Relaxed structures from a DFT study of these cases:
- MoCl5 adsorbed on a full inhibitor layer of (dimethylamino)trimethylsilane (bound by SiMe3(NMe2) + H* → SiC3H9* + C2H7N; 3.3 per nm²) on Si0.5Ge0.5(100), with OH on each dimer's Si and H on its Ge, on alternate sides of the row
- the reaction O-[C3H9Si]* + MoCl5 → O-MoCl4* + [C3H9Si]Cl at a full inhibitor layer of (dimethylamino)trimethylsilane (bound by SiMe3(NMe2) + H* → SiC3H9* + C2H7N; 3.3 per nm²) on Si0.5Ge0.5(100), with OH on each dimer's Si and H on its Ge, on alternate sides of the row
- the reaction Ge-H* + MoCl5 → Ge-MoCl4* + HCl at a full inhibitor layer of (dimethylamino)trimethylsilane (bound by SiMe3(NMe2) + H* → SiC3H9* + C2H7N; 3.3 per nm²) on Si0.5Ge0.5(100), with OH on each dimer's Si and H on its Ge, on alternate sides of the row
- MoCl5 adsorbed on a full inhibitor layer of (dimethylamino)trimethylsilane (bound by SiMe3(NMe2) + H* → SiC3H9* + C2H7N; 3.3 per nm²), less one molecule per cell, on Si0.5Ge0.5(100), with OH on each dimer's Si and H on its Ge, on alternate sides of the row
- the reaction O-H* + MoCl5 → O-MoCl4* + HCl at a full inhibitor layer of (dimethylamino)trimethylsilane (bound by SiMe3(NMe2) + H* → SiC3H9* + C2H7N; 3.3 per nm²), less one molecule per cell, on Si0.5Ge0.5(100), with OH on each dimer's Si and H on its Ge, on alternate sides of the row
- the reaction Ge-H* + MoCl5 → Ge-MoCl4* + HCl at a full inhibitor layer of (dimethylamino)trimethylsilane (bound by SiMe3(NMe2) + H* → SiC3H9* + C2H7N; 3.3 per nm²), less one molecule per cell, on Si0.5Ge0.5(100), with OH on each dimer's Si and H on its Ge, on alternate sides of the row
- the reaction O-[C3H9Si]* + MoCl5 → O-MoCl4* + [C3H9Si]Cl at a full inhibitor layer of (dimethylamino)trimethylsilane (bound by SiMe3(NMe2) + H* → SiC3H9* + C2H7N; 3.3 per nm²), less one molecule per cell, on Si0.5Ge0.5(100), with OH on each dimer's Si and H on its Ge, on alternate sides of the row

They can include metastable forms and reference structures, such as a clean host or a free molecule. Learned potentials proposed many of the starting structures, and made any amorphous part.

A slab (C9Cl5Ge28H48MoO4Si31, net moment 2 μB), relaxed in r2SCAN+rVV10 with the first 32 atoms held:
126
Lattice="11.0667 0 0 0 11.0667 0 0 0 30" pbc="T T F"
H 3.598 0.842 6.015
H 9.121 0.841 6.005
H 4.704 1.916 6.021
H 10.257 1.954 6.036
H 0.807 3.582 6.037
H 6.372 3.599 6.016
H 1.93 4.685 6.029
H 7.483 4.721 6.046
H 9.133 6.326 6.044
H 3.584 6.371 6
H 4.724 7.489 6.036
H 10.237 7.505 6.044
H 0.831 9.102 6.049
H 6.342 9.119 6.042
H 1.928 10.234 6.016
H 7.467 10.225 6.018
Ge 2.767 0 6.959
Ge 8.3 0 6.959
Si 0 2.767 6.959
Ge 5.533 2.767 6.959
Ge 2.767 5.533 6.959
Si 8.3 5.533 6.959
Si 0 8.3 6.959
Si 5.533 8.3 6.959
Si 1.383 1.383 8.343
Ge 6.917 1.383 8.343
Si 4.15 4.15 8.343
Ge 9.683 4.15 8.343
Si 1.383 6.917 8.343
Si 6.917 6.917 8.343
Ge 4.15 9.683 8.343
Ge 9.683 9.683 8.343
Si 2.72 2.809 9.677
Si 0.048 5.514 9.717
Ge 5.537 5.533 9.726
Si 8.26 8.299 9.689
Si 5.544 11.05 9.726
Ge 0.003 0.043 9.767
Ge 8.336 2.742 9.796
Ge 2.753 8.276 9.752
Ge 4.106 1.39 10.99
Ge 9.659 6.901 10.999
Si 1.367 4.125 11.141
Si 6.945 4.173 11.064
Si 1.395 9.696 11.069
Si 9.728 1.405 11.228
Ge 4.156 6.908 11.223
Ge 6.91 9.66 11.159
Ge 5.526 2.799 12.358
Si 8.287 5.544 12.394
Ge 11.051 8.317 12.389
Si 2.758 11.062 12.376
Si 0.047 2.766 12.619
Ge 2.726 5.477 12.648
Si 5.544 8.293 12.641
Ge 8.351 11.057 12.628
Si 4.093 9.759 13.813
Si 1.46 1.285 13.871
Ge 6.831 1.437 13.872
Ge 9.654 4.247 13.897
Si 6.97 6.836 13.869
Si 9.777 9.622 13.924
Ge 4.228 4.072 13.982
Ge 1.275 6.965 13.955
Si 5.041 0.418 15.107
Ge 7.761 3.304 15.141
Ge 8.773 7.808 15.131
Ge 2.278 8.874 15.112
Si 0.522 10.562 15.142
Ge 3.294 2.147 15.185
Si 6.086 5.052 15.185
Si 10.51 6.072 15.256
H 10.674 2.627 16.149
H 3.014 5.972 16.124
H 8.301 0.286 16.447
H 8.309 8.227 16.531
O 5.588 10.879 16.518
H 2.867 2.524 16.601
H 8.086 2.956 16.593
H 2.666 8.559 16.556
H 5.25 8.375 16.683
O 0.215 10.843 16.711
O 5.853 5.385 16.752
O 10.872 5.678 16.788
H 5.685 0.465 17.24
C 10.772 2.485 17.23
C 3.109 5.805 17.202
H 2.85 4.761 17.398
C 8.608 0.266 17.496
H 0.731 2.743 17.505
Si 10.388 0.738 17.74
H 10.107 3.205 17.707
H 2.362 6.435 17.687
C 5.255 7.983 17.702
Si 4.83 6.181 17.806
H 10.43 8.529 17.854
H 8.423 10.321 17.869
H 7.943 0.938 18.046
H 8.073 6.315 17.968
H 6.25 8.171 18.117
H 4.548 8.584 18.279
Cl 2.926 10.999 18.268
Si 10.523 6.094 18.375
Cl 5.334 2.159 18.477
H 8.448 4.727 18.625
C 10.916 7.899 18.602
H 0.921 8.113 18.561
C 8.713 5.787 18.678
H 1.534 5.133 19.388
C 10.872 0.458 19.51
C 5.071 5.577 19.537
H 0.175 4.022 19.565
C 0.46 5.075 19.563
H 10.56 8.223 19.584
H 4.773 4.537 19.659
H 8.454 6.138 19.68
H 0.1 10.491 19.694
H 0.634 1.093 19.825
H 6.112 5.67 19.849
Mo 4.173 0.648 20.002
H 10.016 0.68 20.155
H 4.468 6.191 20.214
Cl 6.167 10.763 20.436
H 0.273 5.463 20.569
Cl 3.365 2.445 21.081
Cl 3.08 10.24 21.417

A slab (C9Cl5Ge28H48MoO4Si31, net moment 1.2 μB), relaxed in r2SCAN+rVV10 with the first 32 atoms held:
126
Lattice="11.0667 0 0 0 11.0667 0 0 0 30" pbc="T T F"
H 3.598 0.842 6.015
H 9.121 0.841 6.005
H 4.704 1.916 6.021
H 10.257 1.954 6.036
H 0.807 3.582 6.037
H 6.372 3.599 6.016
H 1.93 4.685 6.029
H 7.483 4.721 6.046
H 9.133 6.326 6.044
H 3.584 6.371 6
H 4.724 7.489 6.036
H 10.237 7.505 6.044
H 0.831 9.102 6.049
H 6.342 9.119 6.042
H 1.928 10.234 6.016
H 7.467 10.225 6.018
Ge 2.767 0 6.959
Ge 8.3 0 6.959
Si 0 2.767 6.959
Ge 5.533 2.767 6.959
Ge 2.767 5.533 6.959
Si 8.3 5.533 6.959
Si 0 8.3 6.959
Si 5.533 8.3 6.959
Si 1.383 1.383 8.343
Ge 6.917 1.383 8.343
Si 4.15 4.15 8.343
Ge 9.683 4.15 8.343
Si 1.383 6.917 8.343
Si 6.917 6.917 8.343
Ge 4.15 9.683 8.343
Ge 9.683 9.683 8.343
Si 2.721 2.809 9.674
Si 0.046 5.516 9.717
Ge 5.538 5.53 9.727
Si 8.261 8.301 9.689
Si 5.547 11.048 9.724
Ge 0.002 0.044 9.766
Ge 8.335 2.742 9.795
Ge 2.753 8.276 9.75
Ge 4.108 1.388 10.983
Ge 9.658 6.905 11.001
Si 1.368 4.127 11.135
Si 6.941 4.165 11.07
Si 1.394 9.696 11.064
Si 9.726 1.406 11.229
Ge 4.157 6.909 11.221
Ge 6.912 9.662 11.161
Ge 5.523 2.783 12.365
Si 8.279 5.547 12.39
Ge 11.054 8.323 12.389
Si 2.757 11.065 12.364
Si 0.049 2.77 12.61
Ge 2.723 5.479 12.643
Si 5.542 8.295 12.639
Ge 8.354 11.058 12.633
Si 4.092 9.768 13.801
Si 1.461 1.289 13.858
Ge 6.833 1.428 13.895
Ge 9.661 4.257 13.882
Si 6.96 6.833 13.871
Si 9.789 9.63 13.931
Ge 4.22 4.067 13.973
Ge 1.278 6.969 13.954
Si 5.026 0.419 15.113
Ge 7.775 3.315 15.121
Ge 8.769 7.812 15.11
Ge 2.289 8.876 15.105
Si 0.547 10.567 15.141
Ge 3.286 2.149 15.18
Si 6.074 5.033 15.174
Si 10.507 6.081 15.244
H 10.734 2.687 16.128
H 2.952 5.931 16.123
H 8.418 0.353 16.197
H 5.307 8.212 16.414
H 8.311 8.222 16.512
O 5.441 10.821 16.546
H 2.874 2.482 16.618
H 8.113 2.991 16.575
H 2.678 8.583 16.554
O 0.298 10.878 16.718
O 5.807 5.294 16.751
O 10.847 5.705 16.785
H 6.012 0.218 17.171
C 10.788 2.523 17.209
C 3.07 5.81 17.204
C 8.633 0.287 17.268
H 0.733 2.774 17.538
H 2.8 4.782 17.462
C 5.309 7.947 17.476
H 8.43 10.329 17.591
Si 10.386 0.769 17.671
H 10.103 3.232 17.675
H 2.346 6.474 17.679
H 7.937 0.939 17.801
Si 4.809 6.187 17.753
H 10.295 8.596 17.813
H 8.002 6.309 17.866
H 6.322 8.12 17.85
H 4.663 8.662 17.985
Si 10.447 6.16 18.348
Cl 5.656 2.412 18.385
C 10.818 7.973 18.541
H 0.818 8.195 18.456
H 8.404 4.758 18.594
C 8.637 5.827 18.61
Cl 3.034 10.585 19.011
C 10.707 0.493 19.472
H 1.436 5.327 19.496
C 5.045 5.707 19.526
H 10.497 8.293 19.536
H 0.15 4.13 19.572
C 0.358 5.2 19.595
H 8.342 6.211 19.591
Cl 2.71 2.681 19.652
H 10.693 10.502 19.737
H 0.594 0.917 19.784
Mo 4.442 1.088 19.797
H 4.552 4.766 19.767
H 6.101 5.624 19.787
Cl 6.217 10.611 19.84
H 9.914 0.985 20.043
H 4.61 6.488 20.159
H 0.076 5.564 20.588
Cl 4.629 1.44 21.993

A slab (C9Cl5Ge28H48MoO4Si31, net moment 2 μB), relaxed in r2SCAN+rVV10 with the first 32 atoms held:
126
Lattice="11.0667 0 0 0 11.0667 0 0 0 30" pbc="T T F"
H 3.598 0.842 6.015
H 9.121 0.841 6.005
H 4.704 1.916 6.021
H 10.257 1.954 6.036
H 0.807 3.582 6.037
H 6.372 3.599 6.016
H 1.93 4.685 6.029
H 7.483 4.721 6.046
H 9.133 6.326 6.044
H 3.584 6.371 6
H 4.724 7.489 6.036
H 10.237 7.505 6.044
H 0.831 9.102 6.049
H 6.342 9.119 6.042
H 1.928 10.234 6.016
H 7.467 10.225 6.018
Ge 2.767 0 6.959
Ge 8.3 0 6.959
Si 0 2.767 6.959
Ge 5.533 2.767 6.959
Ge 2.767 5.533 6.959
Si 8.3 5.533 6.959
Si 0 8.3 6.959
Si 5.533 8.3 6.959
Si 1.383 1.383 8.343
Ge 6.917 1.383 8.343
Si 4.15 4.15 8.343
Ge 9.683 4.15 8.343
Si 1.383 6.917 8.343
Si 6.917 6.917 8.343
Ge 4.15 9.683 8.343
Ge 9.683 9.683 8.343
Si 2.72 2.808 9.675
Si 0.049 5.513 9.716
Ge 5.537 5.534 9.724
Si 8.26 8.299 9.687
Si 5.543 11.051 9.726
Ge 0.004 0.043 9.766
Ge 8.336 2.742 9.795
Ge 2.753 8.276 9.751
Ge 4.105 1.391 10.99
Ge 9.66 6.901 10.996
Si 1.369 4.124 11.14
Si 6.944 4.173 11.063
Si 1.396 9.696 11.067
Si 9.728 1.406 11.227
Ge 4.156 6.908 11.222
Ge 6.91 9.661 11.157
Ge 5.522 2.803 12.356
Si 8.288 5.544 12.388
Ge 11.049 8.318 12.384
Si 2.758 11.061 12.374
Si 0.048 2.765 12.618
Ge 2.727 5.474 12.65
Si 5.544 8.293 12.639
Ge 8.351 11.057 12.627
Si 4.091 9.758 13.811
Si 1.459 1.282 13.869
Ge 6.826 1.437 13.865
Ge 9.654 4.248 13.892
Si 6.973 6.835 13.864
Ge 1.271 6.963 13.947
Si 9.779 9.622 13.922
Ge 4.23 4.073 13.988
Si 5.037 0.42 15.108
Ge 7.761 3.301 15.135
Ge 8.769 7.811 15.126
Ge 2.275 8.87 15.109
Si 0.521 10.56 15.143
Ge 3.289 2.148 15.182
Si 6.092 5.055 15.184
Si 10.505 6.076 15.256
H 10.665 2.607 16.112
H 3.023 5.956 16.145
H 8.302 0.278 16.443
H 8.309 8.232 16.525
O 5.593 10.888 16.517
H 2.856 2.525 16.596
H 8.091 2.946 16.583
H 5.223 8.368 16.61
H 2.662 8.544 16.55
O 0.21 10.838 16.711
O 5.878 5.4 16.752
O 10.869 5.689 16.788
H 5.674 0.479 17.238
C 10.768 2.486 17.195
C 3.136 5.79 17.221
H 2.906 4.74 17.42
C 8.606 0.269 17.494
H 0.729 2.749 17.459
C 5.254 8.01 17.641
Si 10.385 0.747 17.732
H 10.107 3.215 17.661
H 2.382 6.401 17.718
Si 4.856 6.207 17.799
H 10.403 8.53 17.932
H 8.424 10.327 17.875
H 7.936 0.942 18.036
H 6.256 8.223 18.025
H 8.088 6.444 18.071
H 4.556 8.626 18.213
Cl 2.922 11.006 18.262
Cl 5.323 2.193 18.423
Si 10.532 6.089 18.382
H 8.413 4.771 18.511
H 0.947 8.103 18.504
C 10.95 7.886 18.626
C 8.72 5.805 18.691
H 1.528 5.047 19.352
C 10.871 0.492 19.505
C 0.456 5.033 19.549
C 5.127 5.65 19.541
H 0.13 3.993 19.556
H 5.036 4.569 19.647
H 10.674 8.188 19.641
H 8.495 6.032 19.736
H 0.081 10.525 19.712
H 0.646 1.119 19.801
H 6.107 5.953 19.91
Mo 4.149 0.716 19.986
H 10.023 0.746 20.147
H 4.376 6.118 20.185
Cl 6.145 10.853 20.461
H 0.307 5.425 20.56
Cl 3.333 2.554 20.991
Cl 3.047 10.36 21.444

A slab (C9Ge28H48O4Si31), relaxed in r2SCAN+rVV10 with the first 32 atoms held:
120
Lattice="11.0667 0 0 0 11.0667 0 0 0 27.5" pbc="T T F"
H 3.598 0.842 6.015
H 9.121 0.841 6.005
H 4.704 1.916 6.021
H 10.257 1.954 6.036
H 0.807 3.582 6.037
H 6.372 3.599 6.016
H 1.93 4.685 6.029
H 7.483 4.721 6.046
H 9.133 6.326 6.044
H 3.584 6.371 6
H 4.724 7.489 6.036
H 10.237 7.505 6.044
H 0.831 9.102 6.049
H 6.342 9.119 6.042
H 1.928 10.234 6.016
H 7.467 10.225 6.018
Ge 2.767 0 6.959
Ge 8.3 0 6.959
Si 0 2.767 6.959
Ge 5.533 2.767 6.959
Ge 2.767 5.533 6.959
Si 8.3 5.533 6.959
Si 0 8.3 6.959
Si 5.533 8.3 6.959
Si 1.383 1.383 8.343
Ge 6.917 1.383 8.343
Si 4.15 4.15 8.343
Ge 9.683 4.15 8.343
Si 1.383 6.917 8.343
Si 6.917 6.917 8.343
Ge 4.15 9.683 8.343
Ge 9.683 9.683 8.343
Si 2.72 2.811 9.672
Si 0.049 5.514 9.703
Ge 5.537 5.528 9.724
Ge 2.754 8.276 9.742
Si 8.259 8.303 9.683
Si 5.544 11.053 9.713
Ge 0.004 0.042 9.765
Ge 8.336 2.739 9.786
Ge 4.108 1.39 10.984
Ge 9.664 6.903 10.986
Si 1.363 4.128 11.135
Si 6.942 4.159 11.066
Si 1.4 9.695 11.067
Si 9.726 1.405 11.228
Ge 4.154 6.909 11.218
Ge 6.908 9.669 11.153
Ge 5.524 2.781 12.366
Si 8.29 5.543 12.365
Ge 11.054 8.315 12.377
Si 2.766 11.063 12.367
Si 0.042 2.77 12.592
Ge 2.718 5.483 12.621
Si 5.538 8.305 12.61
Ge 8.347 11.059 12.612
Si 1.451 1.289 13.848
Si 6.972 6.847 13.82
Si 4.105 9.768 13.816
Ge 6.833 1.421 13.905
Ge 9.655 4.256 13.878
Si 9.776 9.623 13.907
Ge 4.216 4.081 13.963
Ge 1.275 6.965 13.953
Si 5.026 0.431 15.116
Ge 3.286 2.15 15.143
Ge 7.757 3.328 15.102
Si 6.076 5.079 15.112
Ge 8.765 7.806 15.091
Ge 2.287 8.873 15.08
Si 0.532 10.555 15.09
Si 10.508 6.071 15.216
H 10.641 2.617 16.092
H 3.051 6.118 16.072
H 8.358 0.363 16.527
H 8.292 8.208 16.5
H 2.662 8.609 16.546
H 2.906 2.459 16.602
H 8.066 3.014 16.574
O 5.848 5.462 16.683
O 0.251 10.835 16.681
O 5.386 11.034 16.667
O 10.837 5.68 16.77
H 6.305 0.04 16.946
H 2.724 4.754 17.137
C 3.066 5.791 17.115
C 10.786 2.503 17.17
H 5.144 8.389 17.323
H 0.743 2.811 17.396
C 8.671 0.291 17.575
H 2.331 6.401 17.641
Si 10.481 0.754 17.704
H 10.109 3.207 17.652
Si 4.774 5.983 17.826
H 10.349 8.523 17.871
H 8.505 10.331 17.914
H 8.024 6.315 17.969
H 8.046 0.963 18.17
C 5.171 7.758 18.216
Si 10.474 6.085 18.337
H 8.421 4.698 18.526
H 0.861 8.104 18.522
C 8.668 5.755 18.65
C 10.859 7.888 18.6
H 6.169 7.846 18.655
H 4.457 8.178 18.929
H 4.793 3.852 19.069
C 4.976 4.899 19.326
H 1.483 5.059 19.281
C 0.053 0.488 19.428
H 1.123 0.705 19.471
C 0.419 5.059 19.522
H 0.086 4.021 19.562
H 10.53 8.194 19.597
H 5.982 4.975 19.741
H 8.404 6.04 19.673
H 10.97 10.529 19.766
H 10.616 1.154 20.135
H 4.267 5.178 20.11
H 0.308 5.478 20.527

A slab (C9Ge28H48O4Si31), relaxed in r2SCAN+rVV10 with the first 32 atoms held:
120
Lattice="11.0667 0 0 0 11.0667 0 0 0 27.5" pbc="T T F"
H 3.598 0.842 6.015
H 9.121 0.841 6.005
H 4.704 1.916 6.021
H 10.257 1.954 6.036
H 0.807 3.582 6.037
H 6.372 3.599 6.016
H 1.93 4.685 6.029
H 7.483 4.721 6.046
H 9.133 6.326 6.044
H 3.584 6.371 6
H 4.724 7.489 6.036
H 10.237 7.505 6.044
H 0.831 9.102 6.049
H 6.342 9.119 6.042
H 1.928 10.234 6.016
H 7.467 10.225 6.018
Ge 2.767 0 6.959
Ge 8.3 0 6.959
Si 0 2.767 6.959
Ge 5.533 2.767 6.959
Ge 2.767 5.533 6.959
Si 8.3 5.533 6.959
Si 0 8.3 6.959
Si 5.533 8.3 6.959
Si 1.383 1.383 8.343
Ge 6.917 1.383 8.343
Si 4.15 4.15 8.343
Ge 9.683 4.15 8.343
Si 1.383 6.917 8.343
Si 6.917 6.917 8.343
Ge 4.15 9.683 8.343
Ge 9.683 9.683 8.343
Si 2.72 2.81 9.672
Si 0.048 5.515 9.703
Ge 5.538 5.53 9.725
Ge 2.753 8.278 9.74
Si 8.258 8.303 9.683
Si 5.545 11.051 9.712
Ge 0.003 0.043 9.765
Ge 8.335 2.74 9.785
Ge 4.11 1.388 10.982
Ge 9.661 6.903 10.986
Si 1.364 4.129 11.132
Si 6.942 4.159 11.067
Si 1.402 9.698 11.066
Si 9.722 1.405 11.227
Ge 4.156 6.915 11.218
Ge 6.907 9.667 11.155
Ge 5.53 2.774 12.364
Si 8.288 5.543 12.369
Ge 11.051 8.319 12.372
Si 2.77 11.062 12.368
Si 0.04 2.773 12.586
Ge 2.72 5.487 12.613
Si 5.539 8.307 12.62
Ge 8.343 11.06 12.612
Si 1.448 1.293 13.837
Si 6.971 6.843 13.832
Si 4.107 9.772 13.831
Ge 6.828 1.413 13.915
Ge 4.222 4.085 13.949
Ge 9.653 4.252 13.879
Ge 1.275 6.968 13.942
Si 9.775 9.627 13.905
Si 4.996 0.463 15.131
Ge 3.267 2.175 15.134
Ge 7.764 3.313 15.106
Si 6.084 5.058 15.114
Ge 8.773 7.806 15.087
Ge 2.275 8.879 15.073
Si 0.529 10.566 15.083
Si 10.513 6.072 15.206
H 10.608 2.614 16.104
H 3.018 6.071 16.056
H 8.309 8.212 16.499
H 2.629 8.625 16.545
H 8.348 0.319 16.644
H 2.892 2.484 16.593
H 8.065 3.008 16.58
O 5.288 0.139 16.73
O 5.845 5.392 16.698
O 0.267 10.849 16.675
O 10.858 5.689 16.76
H 5.22 8.337 16.77
H 5.981 10.573 16.945
C 3.081 5.844 17.123
C 10.783 2.509 17.179
H 2.771 4.805 17.255
H 0.74 2.834 17.374
H 2.35 6.481 17.621
C 8.718 0.265 17.673
Si 10.52 0.756 17.729
H 10.107 3.205 17.674
Si 4.806 6.123 17.753
C 5.254 7.934 17.787
H 10.361 8.547 17.81
H 8.048 6.287 17.918
H 8.59 10.304 18.025
H 6.267 8.072 18.174
H 8.088 0.919 18.281
Si 10.495 6.116 18.321
H 4.568 8.53 18.395
H 0.862 8.153 18.494
H 8.45 4.718 18.594
C 8.69 5.783 18.642
C 10.861 7.928 18.558
C 0.186 0.502 19.42
H 1.247 0.764 19.414
H 4.812 4.254 19.356
H 1.523 5.236 19.363
C 5.026 5.324 19.418
H 0.217 4.057 19.493
C 0.451 5.122 19.524
H 10.512 8.25 19.543
H 8.417 6.141 19.639
H 0.097 10.532 19.75
H 6.044 5.443 19.792
H 10.755 1.135 20.16
H 4.343 5.76 20.153
H 0.23 5.478 20.535

A slab (C9Cl5Ge28H48MoO4Si31, net moment 1.1 μB), relaxed in r2SCAN+rVV10 with the first 32 atoms held:
126
Lattice="11.0667 0 0 0 11.0667 0 0 0 30" pbc="T T F"
H 3.598 0.842 6.015
H 9.121 0.841 6.005
H 4.704 1.916 6.021
H 10.257 1.954 6.036
H 0.807 3.582 6.037
H 6.372 3.599 6.017
H 1.93 4.685 6.029
H 7.483 4.721 6.046
H 9.133 6.326 6.044
H 3.584 6.371 6
H 4.724 7.489 6.036
H 10.237 7.505 6.044
H 0.831 9.102 6.049
H 6.342 9.119 6.042
H 1.928 10.234 6.017
H 7.467 10.225 6.018
Ge 2.767 0 6.959
Ge 8.3 0 6.959
Si 0 2.767 6.959
Ge 5.533 2.767 6.959
Ge 2.767 5.533 6.959
Si 8.3 5.533 6.959
Si 0 8.3 6.959
Si 5.533 8.3 6.959
Si 1.383 1.383 8.343
Ge 6.917 1.383 8.343
Si 4.15 4.15 8.343
Ge 9.683 4.15 8.343
Si 1.383 6.917 8.343
Si 6.917 6.917 8.343
Ge 4.15 9.683 8.343
Ge 9.683 9.683 8.343
Si 2.728 2.806 9.673
Si 0.055 5.512 9.699
Ge 5.539 5.527 9.739
Ge 2.753 8.279 9.743
Si 8.254 8.309 9.683
Si 5.542 11.054 9.719
Ge 11.065 0.043 9.775
Ge 8.329 2.738 9.788
Ge 4.112 1.389 10.998
Ge 9.668 6.906 10.962
Si 1.375 4.127 11.123
Si 6.941 4.146 11.084
Si 1.404 9.694 11.07
Si 9.698 1.399 11.233
Ge 4.161 6.932 11.224
Ge 6.903 9.675 11.16
Si 8.308 5.548 12.344
Ge 5.528 2.758 12.409
Ge 11.045 8.313 12.364
Si 2.767 11.063 12.383
Si 0.034 2.771 12.562
Ge 2.732 5.491 12.614
Si 5.544 8.327 12.647
Ge 8.319 11.053 12.658
Si 1.41 1.286 13.817
Ge 9.677 4.258 13.839
Si 7.004 6.847 13.803
Ge 1.274 6.963 13.924
Si 9.768 9.601 13.909
Si 4.096 9.791 13.878
Ge 6.822 1.417 14.007
Ge 4.235 4.113 13.969
Ge 3.172 2.248 15.115
Ge 7.817 3.341 15.111
Si 6.136 5.08 15.112
Ge 8.794 7.773 15.107
Ge 2.244 8.874 15.078
Si 0.507 10.556 15.094
Si 4.9 0.527 15.222
Si 10.536 6.047 15.217
H 5.392 8.192 15.938
H 3.018 5.969 15.972
H 8.459 0.207 16.053
H 10.73 2.636 16.185
H 2.718 2.572 16.537
H 8.339 8.157 16.519
H 8.221 3.083 16.555
H 2.545 8.601 16.551
O 5.969 5.529 16.66
O 10.903 5.631 16.744
O 0.25 10.81 16.683
O 5.044 0.129 16.865
C 3.184 5.877 17.049
C 5.293 8.159 17.03
C 8.563 0.255 17.142
C 10.772 2.427 17.258
H 3.035 4.828 17.32
H 4.54 8.881 17.322
H 7.868 1.014 17.505
H 2.41 6.467 17.541
H 6.248 8.476 17.457
Si 10.314 0.668 17.638
H 0.724 2.635 17.593
Si 4.89 6.425 17.552
H 8.26 10.357 17.556
Cl 5.503 2.889 17.682
H 10.107 3.137 17.748
H 10.286 8.446 17.943
H 8.108 6.18 18.05
Si 10.568 6.003 18.343
H 0.879 8.083 18.411
H 8.553 4.543 18.512
Mo 4.893 0.82 18.567
C 10.9 7.818 18.592
C 8.786 5.598 18.677
H 1.653 5.093 19.245
Cl 2.949 1.738 19.262
C 10.605 0.27 19.424
C 5.123 6.102 19.36
H 0.327 3.965 19.526
C 0.593 5.022 19.489
H 0.602 0.169 19.645
H 4.906 5.057 19.59
H 10.673 8.095 19.625
H 8.543 5.827 19.718
H 6.135 6.327 19.695
Cl 4.274 9.876 19.655
H 10.1 10.417 19.717
H 4.435 6.727 19.936
Cl 6.616 1.014 20.018
Cl 7.643 8.711 20.045
H 6.412 9.135 20.036
H 10.207 1.074 20.05
H 0.462 5.425 20.498

A slab (C9Cl4Ge28H47MoO4Si31, net moment 1 μB), relaxed in r2SCAN+rVV10 with the first 32 atoms held:
124
Lattice="11.0667 0 0 0 11.0667 0 0 0 30" pbc="T T F"
H 3.598 0.842 6.015
H 9.121 0.841 6.005
H 4.704 1.916 6.021
H 10.257 1.954 6.036
H 0.807 3.582 6.037
H 6.372 3.599 6.017
H 1.93 4.685 6.029
H 7.483 4.721 6.046
H 9.133 6.326 6.044
H 3.584 6.371 6
H 4.724 7.489 6.036
H 10.237 7.505 6.044
H 0.831 9.102 6.049
H 6.342 9.119 6.042
H 1.928 10.234 6.017
H 7.467 10.225 6.018
Ge 2.767 0 6.959
Ge 8.3 0 6.959
Si 0 2.767 6.959
Ge 5.533 2.767 6.959
Ge 2.767 5.533 6.959
Si 8.3 5.533 6.959
Si 0 8.3 6.959
Si 5.533 8.3 6.959
Si 1.383 1.383 8.343
Ge 6.917 1.383 8.343
Si 4.15 4.15 8.343
Ge 9.683 4.15 8.343
Si 1.383 6.917 8.343
Si 6.917 6.917 8.343
Ge 4.15 9.683 8.343
Ge 9.683 9.683 8.343
Si 2.724 2.808 9.67
Si 0.049 5.515 9.702
Ge 5.538 5.529 9.732
Ge 2.755 8.28 9.739
Si 8.258 8.305 9.682
Si 5.546 11.05 9.717
Ge -0.001 0.043 9.769
Ge 8.33 2.738 9.784
Ge 4.11 1.389 10.988
Ge 9.661 6.905 10.98
Si 1.37 4.127 11.125
Si 6.945 4.154 11.074
Si 1.4 9.692 11.065
Si 9.703 1.4 11.228
Ge 4.162 6.93 11.218
Ge 6.909 9.667 11.161
Ge 5.528 2.768 12.384
Si 8.293 5.548 12.364
Ge 11.05 8.317 12.37
Si 2.764 11.064 12.37
Si 0.028 2.771 12.562
Ge 2.725 5.5 12.599
Si 5.553 8.31 12.638
Ge 8.337 11.043 12.641
Si 1.405 1.28 13.817
Si 6.988 6.838 13.844
Si 4.092 9.766 13.843
Ge 4.24 4.131 13.943
Ge 9.668 4.254 13.852
Ge 1.279 6.964 13.93
Si 9.785 9.611 13.921
Ge 6.842 1.424 13.959
Si 4.902 0.536 15.099
Ge 3.192 2.252 15.06
Ge 7.809 3.324 15.113
Si 6.117 5.053 15.143
Ge 8.8 7.78 15.099
Ge 2.271 8.86 15.084
Si 0.532 10.552 15.113
Si 10.537 6.048 15.209
H 10.697 2.64 16.125
H 3.027 6.016 16.054
H 8.413 0.214 16.19
H 5.413 8.29 16.28
H 2.878 2.477 16.55
H 8.356 8.169 16.512
H 2.655 8.57 16.531
H 8.185 3.009 16.554
O 5.897 5.383 16.717
O 10.892 5.646 16.746
O 0.285 10.839 16.696
O 5.027 0.25 16.773
C 3.163 5.884 17.132
C 10.765 2.463 17.203
C 8.617 0.193 17.266
H 2.946 4.838 17.368
C 5.392 8.062 17.351
H 0.721 2.697 17.511
H 2.416 6.503 17.627
H 8.436 10.24 17.617
Si 10.364 0.706 17.654
H 10.099 3.178 17.686
Si 4.894 6.301 17.671
H 6.393 8.249 17.75
H 7.893 0.847 17.753
H 4.707 8.759 17.83
H 10.325 8.5 17.909
H 8.11 6.319 18.009
Cl 6.081 2.605 18.335
Si 10.561 6.06 18.329
H 0.915 8.119 18.357
Mo 4.614 0.795 18.452
H 8.481 4.691 18.56
C 10.938 7.868 18.557
C 8.76 5.742 18.67
Cl 2.952 10.261 18.8
Cl 3.118 2.296 19.331
H 1.599 5.136 19.314
C 10.717 0.43 19.452
H 0.265 3.997 19.503
C 0.529 5.056 19.505
C 5.107 5.872 19.461
H 10.728 8.155 19.591
H 0.661 0.739 19.719
H 4.764 4.859 19.673
H 8.53 6.034 19.699
H 10.594 10.452 19.739
H 6.147 5.953 19.78
H 10.011 1.023 20.041
Cl 5.929 10.857 19.971
H 4.517 6.568 20.066
H 0.349 5.434 20.516
